benzene adsorbed on hydroxylated anatase TiO2(001), with 4.7 terminal OH per nm², undissociated, 0.78 molecules/nm²; HSE06-D3//r²SCAN+rVV10 (remark: not checked against measurements; the real surface's reconstruction is left out); adsorption energy (negative if bound): -0.70 eV
Al(CH3)Cl2_ads on molybdenum (321); r²SCAN+rVV10//rev-vdW-DF2 (remark: the same calculation in rev-vdW-DF2 missed its lab check on binding energies; some starts fell apart, so it may be short-lived); harmonic Gibbs free energy of adsorption at 10 Pa and 200 °C: -2.13 eV; harmonic Gibbs free energy of adsorption at 10 Pa and 300 °C: -1.86 eV; harmonic Gibbs free energy of adsorption at 10 Pa and 400 °C: -1.58 eV
cadmium selenide in No. 186, shear displacement of 1/3[2-1-10] across the (0001) slip plane, cut between bilayers, i.e. shuffle set; DFT-r2SCAN (remark: not checked against measurements); unstable SFE with out-of-plane relaxation only: 500 mJ/m²; normalized displacement at the GSFE curve maximum, with atoms relaxed only normal to the fault plane: 0.5; peak restoring shear stress from the GSFE curve, normal-only relaxation: 3.92 GPa
a-GaZnO (Ga:Zn = 1:2), O atom (bonded to 4 Zn; 2.70 Å from the defect) at an O vacancy holding two H (charge +2; as one H on metal and a hydroxyl; the missing O was bonded to 1 Ga and 3 Zn; nearest metals Ga at 1.9 Å, Zn at 1.9 Å, Zn at 2.1 Å, Zn at 2.8 Å and Zn at 3.3 Å); HSE06 on r²SCAN geometries (remark: such values missed their lab check; a learned potential made the glass); ¹⁷O quadrupole coupling constant (C_Q): 3.62 MHz